Computed values

Q: What does PBEsol on HSE06 geometries give for a defect pair of a substitutional N impurity at the C site and an interstitial N atom in 4H-SiC (4H polytype, charge +1, spin 1/2, on the quasi-cubic site of C, about Cs symmetry, nucleus: C with 1 N at 1.38 Å and 2 Si at 1.80 Å, with the most spin)?
A: The A_iso(¹³C) is 45.8 MHz, the dipolar ¹³C hyperfine coupling constant T (A∥ = a_iso + 2T) is 56.7 MHz and the N↑ − N↓ in the atom's Voronoi cell is 0.588 electrons.